{"compound": "Ba2EuNbO6", "space_group": "C2/c", "method": "r2SCAN meta-GGA", "highest phonon frequency [cm-1]": 773, "mean phonon frequency [cm-1]": 263, "Debye temperature of the mean phonon frequency [K]": 504, "widest phonon gap [cm-1]": 149, "zero point energy [meV/atom]": 48.9, "isochoric specific heat at 298 K [J/(g K)]": 0.344}
{"compound": "DySnGe", "space_group": "Cmcm", "method": "r2SCAN meta-GGA", "highest phonon frequency [cm-1]": 202, "mean phonon frequency [cm-1]": 118, "Debye temperature of the mean phonon frequency [K]": 225, "widest phonon gap [cm-1]": 0, "zero point energy [meV/atom]": 21.9, "isochoric specific heat at 298 K [J/(g K)]": 0.205}